Computed values

formula	system	method	remark	E_B(Ni 2p3/2) (E_F = 0, calibrated to one experimental line) [eV]
clean NiSi(010) slab (Miller indices referred to the Pnma cell with b shortest)	surface Ni atom (bonded to 4 Si, and to Zr of the adsorbate; level with the adsorbate-free surface's top heavy atom) beside intact adsorbed ZrCp(NMe2)3, surface coverage 0.44 nm⁻²	r2SCAN ΔSCF on r2SCAN+rVV10 geometries	its lab check passed, but had no case like this; the thin slab distorts; the surface is metastable, as it has a lower form; partly dissociated, with a bond stretched by over 18%; its calibration, in a metal, may not carry over	852.98